zb-AlN:Sc with Sc on 41.7% of cation sites, zero pressure, one Al28Sc20N48 SQS | DFT (PBEsol) (remark: not checked against measurements) | energy relative to the wurtzite phase: 113.0 meV per formula unit
gas-phase reaction Si(CH3)3(N(C(CH3)(NCH3))(CH3)) → Si(CH2)(CH3)(N(C(CH3)(NCH3))(CH3)) + CH4 | r2SCAN+rVV10//PBE0-D3(BJ) (remark: the same calculation in ωB97M-V missed its lab check on main-group barriers) | ΔH‡ at 298 K for one step: 303.3 kJ mol⁻¹
titanium silicide (TiSi) [No. 62], one O atom captured by the Si monovacancy | PBEsol on rescaled r2SCAN geometries (remark: not checked against measurements) | log₁₀ cv for 50% O trapping at 100 °C (cv in vacancies per host atom): -42.8 | log₁₀ cv for 50% O trapping at 400 °C (cv in vacancies per host atom): -23.8 | log₁₀ cv for 50% O trapping at 800 °C (cv in vacancies per host atom): -15.0
Ru2Al3 [I4/mmm], Os2Al3-type structure, in tension along [001], other stresses relaxed | r2SCAN meta-GGA | E_strain at tensile strain ε = 1%: 1.0 meV atom⁻¹ | E_strain at tensile strain ε = 2.5%: 6.0 meV atom⁻¹ | E_strain at tensile strain ε = 5%: 21.6 meV atom⁻¹ | E_strain at tensile strain ε = 7.5%: 44.2 meV atom⁻¹ | E_strain at tensile strain ε = 10%: 71.9 meV atom⁻¹ | E_strain at tensile strain ε = 12.5%: 103.2 meV atom⁻¹
gas-phase dissociative electron attachment e⁻ + WCl5(NHMe) → WCl5 + NHMe⁻ | r2SCAN-D4//ωB97X-D3(BJ) (remark: not checked against measurements) | thermochemical onset at 0 K: 2.06 eV
Al7BN8 [No. 8], W-for-Al substitution (WAl), ordered alloy, 4-fold N-coordinated 4b site, mean host bond length 1.90 Å, pure-element chemical potentials | rev-vdW-DF2 with HSE06 band edges (remark: not checked against measurements) | E_form (EF at midgap): 4.88 eV | ground-state defect charge for EF − EV = Eg/2: 2 e
SiBr4* → SiBr3* + Br* on the Si-terminated NbSi2(10-12) surface | harmonic transition-state theory on rev-vdW-DF2 (remark: this method missed its lab check on barriers) | log10(k1/s⁻¹), forward step, T = 200 °C: 9.9 | log10(k1/s⁻¹), forward step, T = 300 °C: 10.3 | log10(k1/s⁻¹), forward step, T = 400 °C: 10.7 | base-10 logarithm of the per-site reverse rate constant in s⁻¹ at 300 °C and unit coverages: -3.5 | log10 of the reactive sticking coefficient at 300 °C: -2.2
HBr on an amorphous InGaZnO4 film surface with [OH] = 6.9 nm⁻², molecular adsorption, coverage 0.86 nm⁻² | ωB97M-V//r2SCAN+rVV10 (remark: not checked against measurements; one small patch, and a learned potential made the glass; the surface is metastable, as it has a lower form; at best metastable, as a reacted form is lower in r2SCAN+rVV10) | binding energy to the surface (negative if bound): -0.36 eV
Ru(C6H6)(tmm) adsorbed on Ru(0001) precovered with 12.6 O per nm², 1.59 nm² cell, tmm: trimethylenemethane | rev-vdW-DF2 (remark: includes a transfer of charge that depends on the cell, and is probably overstated) | Bader charge on the adsorbate (net): 0.59 e | ΔΦ_ads: -1.77 eV | largest harmonic frequency of the adsorbed species: 3147 cm^-1
gallium arsenide (GaAs), As-site vacancy (VAs), charge 0, spin 1/2, about Cs symmetry, nucleus: Ga with 3 As at 2.48 to 2.49 Å, with the most spin | PBEsol on HSE06 geometries (remark: this charge is never the stable one; the isotropic part lacks core polarization) | gallium-69 contact hyperfine constant: 1744 MHz | Ga-69 dipolar hyperfine constant A_dip (A∥ = A_iso + 2A_dip): 55.2 MHz
clean monoclinic WO3(001), ordered monolayer of the thiol C6H5F9S (R-SH → RS* + H*, R = 1H,1H,2H,2H-perfluorohexyl, H* on a surface anion), molecules packed at 1.84 per nm², 1 to a cell | rev-vdW-DF2 (remark: this kind of calculation missed its lab check; protons moved, so the layer isn't quite the equation's product) | coating thickness t (highest atom of the surface before coating to highest atom of the monolayer, H ignored): 4.5 Å
gas-phase dissociation SnMe3(CH2tBu) → SnMe2(CH2tBu) + CH3 | r2SCAN-D4//ωB97X-D3(BJ) (remark: not checked against measurements) | bond cleavage energy at 0 K: 2.66 eV
Al(N(CH3)2)2Cp adsorbed on Al-terminated RuAl(100) | r2SCAN+rVV10//rev-vdW-DF2 (remark: the same calculation in rev-vdW-DF2 missed its lab check) | E_form vs. Al(N(CH3)2)2Cp(g): -3.15 eV | formation energy relative to Al(s), CH4(g), NH3(g) and H2(g): 7.30 eV
aqueous cleavage of the Si-O bond of Si(OH)3-OAl(OH)3⁻ (a cluster model of a silicate of Al) by water (helped by H3PO4), 3 additional explicit H₂O, etchant at 1 mol L⁻¹, associative reaction path | PBE0-D3(BJ)/SMD//B3LYP-D4 (remark: this method missed its lab check; the metal has fewer neighbors than in many solids, so may react far more easily than its film; the metal may hold too few waters; forms with a further bridge, which can be much lower, were left out) | activation free energy at 25 °C (largest rise from the reactants or any earlier minimum): 82.2 kJ mol⁻¹ | log10 of the Eyring rate constant per bond (s⁻¹) at 25 °C and 1 M etchant: -1.6
an isolated pair of neutral Al and Ar atoms, lowest electronic state found, relative to the separate atoms | scalar-relativistic CCSD(T) (remark: not checked against measurements) | V(r = 0.45 Å): 827.4 eV | V(r = 0.5 Å): 611.7 eV | V(r = 0.6 Å): 356.2 eV | V(r = 0.7 Å): 224.8 eV | V(r = 0.8 Å): 151.7 eV | V(r = 0.9 Å): 106.8 eV
rutile TiO2, (100) film clamped to the lattice of RuO2, space group Pnn2 | r2SCAN+rVV10 (remark: not checked against measurements) | mean Ti–X distance (X = bonded atom): 1.946 Å | shortest nearest-neighbour bond length at Ti sites: 1.875 Å | ECoN(Ti): 5.5 | Δr_max(Ti) from the ideal site: 0.16 Å | Δr_max(O) from the ideal site: 0.02 Å
hydroxylated m-ZrO2(-111) at a bridging OH coverage of 4.5 nm⁻², N atom (bonded to 2 C, and to Zr of the surface) of intact adsorbed pyridine, surface coverage 0.75 nm⁻² | PBEsol ΔSCF on r2SCAN+rVV10 geometries (remark: not checked against measurements) | core-level N 1s binding-energy shift (relative to N bonded to 2 C in gaseous pyridine): -0.12 eV
zinc-blende InAs [F-43m], Si on In's site, charge +1, no free-carrier scattering, 1e20 defects/cm³, 300 K, relaxation-time approximation | r2SCAN + T-matrix and Boltzmann transport (remark: this method missed its lab check on dopants that give free carriers; the defect's scattering is probably a little low; the host's gap nearly or wholly closes in this functional) | frequency at which the cumulative κL reaches 50% of its total: 0.97 THz | phonon MFP at 50% thermal conductivity accumulation: 390 nm
pristine α-Al2O3(0001), C atom (bonded to 3 F and C) of intact adsorbed CF3COOH, surface coverage 0.73 nm⁻² | r2SCAN ΔSCF on r2SCAN+rVV10 geometries (remark: not checked against measurements; at best metastable, as a reacted form is lower; a bond of the surface opens; less sure, as electrons probably drifted into a level that the hole pulls down) | C 1s core-level shift with respect to C bound to 3 F and another C in gaseous CF3COOH: -1.62 eV | C 1s BE shift due to final-state effects (ref. C bound to 3 F and C in CF3COOH vapour): -1.48 eV
Zr-doped wurtzite AlN with Zr on 6.25% of cation sites and charge-compensating vacancies on 2.08% of cation sites, (0001) film, 0% biaxial strain, one Al44Zr3N48 SQS | r2SCAN meta-GGA (remark: the same calculation in r2SCAN+rVV10 missed its lab check) | thickness-mode electromechanical coupling coefficient kt²: 11.4 %
hydroxylated (101) face of α-cristobalite (SiO2) bearing 4.9 Q³ silanols per nm², etch step (*O)2ZrF2 + HF(g) + H2O(g) → (*O)ZrF3···*OH + H2O(g) (HF adding across the Zr-O back bond, with H2O as the proton's relay; once the site has reacted with 1 HF; Zr in place of the reacting Si atom; the site also has a dative bond to *OH), simulation box with 1.63 nm² in-plane area | rev-vdW-DF2//r2SCAN+rVV10 (remark: not checked against measurements) | reaction energy ΔEr (free reactants → free products): -0.66 eV | reaction energy from separated reactants to separated products at the most favorable site found: -0.77 eV
product complex of the gas-phase ligand exchange Ir(acac)(CO)2 + SiCl4 → IrCl(CO)2 + SiCl3OC(CH3)(CHC(CH3)(O)), singlet; acac: acetylacetonate | r2SCAN-D4//ωB97X-D3(BJ) (remark: not checked against measurements) | H(298 K) − ΣH(free reactants, 298 K): -6.4 kJ mol⁻¹
amorphous phase of In-Ga-Zn-O with 1:1:2 cation stoichiometry, O atom (bonded to 2 In, 1 Ga and 1 Zn; 2.97 Å from the defect) at an O vacancy (charge 0; the missing O was bonded to 1 In, 1 Ga and 2 Zn; nearest metals In at 1.5 Å, Zn at 2.2 Å, Zn at 2.3 Å, Ga at 2.7 Å and Zn at 3.5 Å) | r2SCAN meta-GGA (remark: such values missed their lab check; a learned potential made the glass) | ¹⁷O quadrupolar coupling constant C_Q: -4.07 MHz | quadrupolar asymmetry parameter ηQ: 0.47
(2×1)-reconstructed Si(001) slab with the remaining surface sites capped by Cl atoms, reaction Br* + H* → HBr(g) (recombinative desorption) at the two atoms of one dimer (Si-Br and Si-H), simulation box cross-sectional area: 2.36 nm2 | RPBE//r2SCAN+rVV10 (remark: r2SCAN+rVV10 missed its lab check on barriers; the saddle may be that of another motion) | activation energy Ea: 2.35 eV | reverse barrier height measured from the adsorbed product state: 0.10 eV | overall kinetic barrier (largest E_later − E_earlier over all pairs of states, counting desorption): 2.39 eV
second intermediate in the aqueous oxidation of the Si-Si bond of SiF3-SiH3 (a cluster model of silicon) by H2O2, 3 further explicit waters, etchant at 1 mol/L, multistep oxidation; at this point: adduct | ωB97M-V/SMD//B3LYP-D4 | Wiberg bond index of the Si–Si bond to the leaving group: 0.86 | IAO charge on the central Si atom: 1.65 e | IAO-derived partial atomic charge on the Si being displaced: 0.28 e | new-bond Si–O Wiberg index: 0.51
CoAl [Pm-3m], free-standing 3.99 nm thick (110) film, 20 atomic layers | RPBE on rescaled PBEsol geometries (remark: not checked against measurements) | excess energy with respect to bulk at 0 K: 0.071 eV atom⁻¹ | effective surface energy γ_eff at 0 K (excess energy per nominal area): 1.96 J m-2
4H-SiC, As-for-C substitution (AsC), 4H, hexagonal C site, charge state +1 | HSE06 hybrid DFT | on-site force constant of As along the softest direction: 27.0 eV/Å² | on-site IFC of As (intermediate axis): 27.3 eV/Å² | on-site spring constant k_max of arsenic in the direction of greatest stiffness: 27.3 eV/Å²
gaseous TaMeCl, name: chloro(methyl)tantalum | binary-encounter-Bethe (BEB) theory on Hartree-Fock orbitals with an ωB97M-V threshold (remark: not checked against measurements; Hartree-Fock's electronic state may differ from DFT's; a ground state's spin is unsure) | σ_max (total electron-impact ionization): 11.7 Å² | E(σ_max) for electron-impact ionization: 66 eV
SiO2 on diamond(111), C atom (bonded to 4 C at 1.54 Å; 4.8 Å into the diamond from the interface) in a stack | r2SCAN ΔSCF on HSE06 geometries (remark: atoms' shifts narrowly missed their lab check; one small model of the interface) | core-level C 1s binding-energy shift (relative to the mean line inside the diamond): 0.00 eV
aluminum nitride (AlN) [No. 186], ordered Y-for-Al substitution (1 per 8 Al sites), wurtzite phase, neutral Al7YN8 cell with P3m1 symmetry, under uniaxial tensile stress in the [0001] direction | r2SCAN meta-GGA (remark: on a coarse k-mesh that may miss the band edges) | E_LUMO − E_HOMO at the r²SCAN σ_max (0 in case of carrier doping by the impurity): 2.64 eV
intermetallic In2Bi [No. 194] | r2SCAN meta-GGA (remark: without dispersion, so weakly bound layers or chains may lie too far apart) | cell parameter a: 5.515 Å | c lattice constant: 6.597 Å [measured: a = 5.496, c = 6.579 Å (C7)]
complex of MoHCl3 with AlH2Cl formed when MoCl4 and AlH3 exchange ligands in the gas phase, spin multiplicity 3 | ωB97X-D3(BJ) | order of the additional chlorine-aluminum bond between the two reacting species from Mayer analysis: 0.66 | Σq_Hirshfeld (atoms of reactant 1): -0.07 e | net spin population (α − β) on the first reactant moiety: 1.94